{"compound": "bare TiN (100) substrate", "system": "surface Ti atom (bonded to 5 N, and to 2 C of the adsorbate; 0.4 Å above the adsorbate-free surface's top heavy atom) beside intact adsorbed 3-hexyne, coverage 0.86 × 10¹⁴ cm⁻²", "method": "PBEsol ΔSCF on r2SCAN+rVV10 geometries", "remark": "its lab check passed, but had no case like this; a bond of the surface opens", "titanium 2p3/2 core-electron binding energy shift (ΔCEBE) from the same level in the substrate [eV]": -0.05}
{"compound": "pristine (001) facet of C54-type TiSi2", "system": "surface Ti atom (bonded to 8 Si, and to Cl of the adsorbate; 0.1 Å above the adsorbate-free surface's top heavy atom; one of 2 alike) beside reacted Cl2 (split into 2 × Cl (on Ti)), coverage 0.64 × 10¹⁴ cm⁻²", "method": "RPBE ΔSCF on r2SCAN+rVV10 geometries", "remark": "its lab check passed, but had no case like this; the thin slab distorts; the surface is metastable, as it has a lower form; other products may be lower", "titanium 2p3/2 core-electron binding energy shift (ΔCEBE) from the same level in the substrate [eV]": 0.88}